DFT results

Compound & Case & Method & Remark & Result \\
\hline
electron-induced cleavage of a free Mn(OH)(CO)₃ molecule into neutral Mn(CO)₃, the OH⁺ fragment ion and 2 outgoing electrons & - & ωB97M-V//ωB97X-D3(BJ) & not checked against measurements; the double hybrid and the other functionals disagree & E$_{th}$ (thermochemical, 0 K) 17.15 eV \\
amorphous InGaZnO$_{4}$ quenched at 270 K/ps & metal with a share of the trapped electrons at an O vacancy (charge 0) & HSE06 on r²SCAN geometries & such values missed their lab check, which had only other elements; a learned potential made the glass; some sites aren't minima in HSE06; some sites include a lasting rearrangement of the glass & average absolute ¹¹⁵In quadrupole coupling constant C_Q over 28 sites occupied by In 258 MHz; magnitude of the ¹¹⁵In NQCC C_Q, lowest of 28 In-occupied sites 129 MHz; highest absolute value of C_Q(¹¹⁵In) across 28 sites occupied by indium 421 MHz; ¹¹⁵In NQCC (C_Q) magnitude scatter (1σ, N = 28 In sites) 87 MHz; mean abs(C_Q) of ¹¹⁵In bonded to 3 O (5 sites) 327 MHz; mean abs(C_Q) of ¹¹⁵In bonded to 4 O (16 sites) 242 MHz \\
amorphous SiO$_{2}$ with 4.1 OH per 100 Å² of surface & inhibitor layer of 1-hexyne (bound by BuCCH + H* → C6H11*), surface cell area 1.45 nm² & HSE06-D3(BJ)//r²SCAN+rVV10 & r2SCAN+rVV10 missed its lab check on layers' densities and losses; one patch of a glass that a learned potential made; the slab has a lower form; this layer may not form & differential adsorption reaction energy per molecule, 0 → 0.7 molecules/nm² (negative = exothermic) -2.02 eV; differential adsorption reaction energy per molecule, 0.7 → 1.4 molecules/nm² (negative = exothermic) -1.55 eV; differential adsorption reaction energy per molecule, 1.4 → 2.1 molecules/nm² (negative = exothermic) -1.88 eV; differential adsorption reaction energy per molecule, 2.1 → 2.8 molecules/nm² (negative = exothermic) -1.77 eV; differential adsorption reaction energy per molecule, 2.8 → 3.4 molecules/nm² (negative = exothermic) -1.60 eV; differential adsorption reaction energy per molecule, 3.4 → 4.1 molecules/nm² (negative = exothermic) -1.04 eV \\
clean NiSi(010) surface (indexed in Pnma with b as the shortest axis) & reacted SiMe3F (split into C3H9Si (on Si) and F (on Si)), adsorption density 0.89 nm⁻² & r²SCAN on r²SCAN+rVV10 geometries & the thin slab distorts; the surface is metastable, as it has a lower form; other products may be lower & post-adsorption work function φ 4.48 eV \\